DFT results

crystal	case	method	remark	net Hirshfeld charge on the Mo atom [e]	net Hirshfeld charge on the Cl atom [e]	net Hirshfeld charge on the amido (NH2) group [e]	Hirshfeld spin population on the Mo atom	Hirshfeld spin population on the Cl atom	Hirshfeld spin density on the amido ligand
gaseous MoCl(NH2)⁻	sextet, anion of: amidochloromolybdenum	ωB97X-D3(BJ)	a ground state's spin is unsure	-0.01	-0.55	-0.44	4.68	0.15	0.17